Simulation summary

Formula & Space group & Theory & Remark & Formation energy [eV/atom] & expt. \\
\hline
YPdGe$_2$ & R$\bar{3}$m, #166 & MACE-MPA-0 (machine-learned potential) & - & -0.72 & - \\
B$_6$P$_2$AsSb$_3$ & P3m1, #156 & HSE & - & 0.12 & - \\
Rb2GeCl2Br4 & C2/m & LAK & doubtful: it includes the strain energy of another functional's geometry & -1.50 & - \\
Rb$_2$LiRhBr$_6$ & P$\bar{3}$m1, #164 & SCAN & doubtful: it includes the strain energy of another functional's geometry & -1.52 & - \\
VP & Cmcm & GGA-PBEsol & - & -0.76 & VP (P63/mmc): formation enthalpy = -1.322 eV/atom (298 K, relative to red phosphorus) \\
Au2Ga2SSe3 & C2 & WC & doubtful: it includes the strain energy of another functional's geometry & -0.32 & - \\
Sr2RuN2 & I4/mmm & PET-MAD-S 1.6 (machine-learned potential) & - & -0.62 & - \\
Rb$_2$CuAuO$_4$ & Amm2, #38 & r2SCAN+rVV10 & doubtful: it includes the strain energy of another functional's geometry & -1.03 & - \\